At the PET-OMAD-S (machine-learned potential) level, Cs2LiInF6 (space group P-3m1) (+0.75% shear strain between [11-20] and [0001]) shows a lowest zone-centre optic mode frequency (negative when imaginary) of 39.25 cm⁻¹.
According to DFT-PBEsol, eta-AuSn4 (space group Ccce) (+0.8% uniaxial strain along [001]) has a lowest zone-centre optic mode frequency (negative when imaginary) of 30.53 cm⁻¹.